Simulation summary

1. YKSeTe [R3m, no. 160]: GGA-PBEsol calculated band gap 1.22 eV
2. ZnPb4S4Te [Imm2, no. 44]: PET-MAD-S 1.6 (machine-learned potential) lowest optical phonon at the zone centre (negative if imaginary) -63.34 cm⁻¹
3. CuSnS2 [Pmna, no. 53]: PET-OMAD-S (machine-learned potential) energy of formation -0.11 eV per atom
4. Ag3ScAs2O8 [C2/m, no. 12]: LAK calculated band gap 1.65 eV